DFT results

beta-trisilicon tetranitride, point defect Ta_Si, total spin moment of 1 μB in the -2 charge state and 0 μB in the -3 charge state by HSE06 (remark: one vibration describes it poorly; such barriers missed their lab check, and real ones can be far lower) -> classical thermal barrier for electron capture from the 1D configuration-coordinate model, starting charge state -2 0.75 eV, nonradiative electron capture barrier in the Marcus approximation, charge state -2 before capture 0.21 eV
monoclinic hafnium(IV) oxide (space group P21/c), F_O-H_i complex, O site with Hf coordination number 3 and average bond distance 2.08 Å, supercell moment 1 μB for charge -1, 0 μB for charge -2, metastable atomic arrangement for charge -2 by HISS (remark: one charge is never the lowest (negative U); such barriers missed their lab check, and real ones can be far lower) -> classical thermal barrier for electron capture from the 1D configuration-coordinate model, starting charge state -1 0.19 eV
hexagonal gallium mononitride, Li_Ga-H_i complex, total spin moment of 2 μB in the +1 charge state and 1 μB in the 0 charge state by DD-r2SCAN (remark: the carrier changes its orbital on the way; from an extrapolated curve; such barriers missed their lab check, and real ones can be far lower) -> classical hole capture barrier at charge 0 from the configuration coordinate diagram 0.03 eV, Marcus activation energy for hole capture by the defect in charge state 0 0.04 eV
indium gallium zinc oxide (InGaZnO4) (space group P2/m), point defect V_Zn, cation-ordered cell, M = 1 μB at charge +1, M = 0 μB at charge 0 by r²SCAN (remark: one charge is never the lowest (negative U); from an extrapolated curve; such barriers missed their lab check, and real ones can be far lower) -> classical thermal barrier for electron capture from the 1D configuration-coordinate model, starting charge state +1 0.01 eV, nonradiative electron capture barrier in the Marcus approximation, charge state +1 before capture 0.06 eV, classical hole capture barrier at charge 0 from the configuration coordinate diagram 0.07 eV, Marcus activation energy for hole capture by the defect in charge state 0 0.11 eV